Compound	Symmetry	Case	Theory	Result
Al1 Ba2 Zn2	C2/m	(010) surface plane, t_film = 9.9 Å	vdW-DF2	N(E) within ~0.2 eV of E_F 0.792 states/eV per atom
In5 Ir1 Rh4	P4/mmm	-	r2SCAN	N(E) within ~0.2 eV of E_F 0.342 states/eV per atom
Cu2 Ni2 Ru1	R-3m	-	PBEsol	N(E) within ~0.2 eV of E_F 0.880 states/eV per atom
S3 Sr4	R-3m	(10-11) surface plane, t_film = 3.6 Å	rev-vdW-DF2	N(E) within ~0.2 eV of E_F 0.441 states/eV per atom
NbAu2Ag	P4/mmm	(110) surface, 8.1 Å film	PBEsol	N(E) within ~0.2 eV of E_F 0.855 states/eV per atom
Ag2 Ca4 Ga1	R-3m	(10-11) surface plane, t_film = 13.1 Å	PBEsol	N(E) within ~0.2 eV of E_F 0.582 states/eV per atom
Mg1 Mn1 Si1	P4/nmm	(100) surface plane, t_film = 7.6 Å	HSEsol	N(E) within ~0.2 eV of E_F 0.359 states/eV per atom; spin polarisation near the Fermi level -12.71 %
Ag5Cu3	C2/m	-	HSE06	N(E) within ~0.2 eV of E_F 0.227 states/eV per atom